Calculated properties

V10Mo in C2/m was studied in PET-MAD-S 1.6 (machine-learned potential), where its Voigt–Reuss–Hill shear modulus equals 34.13 GPa, its VRH-averaged elastic modulus E equals 94.46 GPa, its polycrystalline Poisson's ratio ν (Hill average) equals 0.384, its longitudinal acoustic velocity (polycrystalline average) equals 5.211 km/s, its polycrystalline shear wave velocity equals 2.261 km/s and its θD from elastic constants equals 317.9 K. Within DFT-r2SCAN, a neutral calcium-on-palladium antisite defect (site 1 of 3) in tetragonal Ca2Pd4Ga3Sb in P-4m2, no. 115 (30-atom host supercell, chemical potentials taken from the elemental phases) is found to have a formation energy of 1.97 eV. A (100) slab of tetragonal Pt4Pd3Sb in I4/mmm, no. 139 (4.0-Å-thick slab) was studied in HSE12s, where its DOS within ~0.2 eV of EF equals 0.539 states/eV per atom. A neutral phosphorus-on-selenium antisite defect (site 2 of 2) in triclinic Y6GeP2Se3 in P-1, no. 2 (36-atom supercell) was studied in DFT-r2SCAN, where its mean radial displacement of the defect's first coordination shell (positive outward) equals -0.099 angstrom and its maximum atomic displacement in the host lattice equals 0.105 angstrom. A phosphorus-on-oxygen substitution in delafossite CuAlO2 in R-3m, no. 166 (substituted fraction x = 1/14) was studied in DFT-r2SCAN, where its net magnetic moment of the simulation cell (spin only) equals 1 μB and its largest on-site spin moment equals 0.231 μB. Within B1WC, hexagonal FrScSe2 in P63/mmc, no. 194 is found to have a computed max. energy gap near EF of 2.284 eV and a computed energy gap between occupied and unoccupied states of 2.284 eV. The (100) surface of Sc4Bi2O in I4/mmm (8.6 Å film) was studied in HISS, where its DOS within ~0.2 eV of EF equals 0.683 states/eV per atom. Within DFT-HSE06, a hafnium-on-titanium substitution in cubic Ti3AuC in Pm-3m, no. 221 (substituted fraction x = 1/21) is found to have a DOS within ~0.4 eV of EF of 0.312 states/eV per atom.